| Compound | Space group | System | Method | Remark | Result |
|---|---|---|---|---|---|
| NbMoSe4 | P-3m1 | - | GFN1-xTB (tight binding) | doubtful: it relaxed to a cell whose proportions differ from the given one's by over 8% | N(E) within ~0.4 eV of EF 0.555 states/eV per atom |
| MgTl2CdF6 | P4/mmm | at 12 GPa | GAM | doubtful | directionally averaged hole effective mass (harmonic mean) 1.641 m_e |